Computed values

According to r²SCAN+rVV10, MoO2Cl2 adsorbed on a full inhibitor layer of aniline (bound by aniline + OH* → C6H6N* + H2O; 2.3 per nm²) on hydroxylated m-ZrO2(-111) slab carrying 4.5 bridging OH per nm² (A = 1.33 nm² per cell) has a shortest Mo–N distance between the molecule and an inhibitor (Mo in the molecule, N in the inhibitor) of 2.27 Å, a shortest distance from the molecule's O to the surface's Zr of 2.33 Å, a shortest distance from the molecule's Mo to the surface's O of 2.07 Å, a h(Mo) of the precursor above the uppermost heavy atom of the unperturbed layer of -1.7 Å and an adsorbate net charge from Bader analysis of -0.40 e.